Calculations on TaBr<sub>4</sub>(ads) on Al<sub>3</sub>Ta(110) with Al termination with rev-vdW-DF2 yield a shortest bond from adsorbate Ta to surface Ta of 2.70 Å, a shortest bond from adsorbate Ta to surface Al of 2.99 Å, a shortest bond from adsorbate Br to surface Al of 2.56 Å and a longest Ta-Br bond length within the adsorbate of 2.66 Å.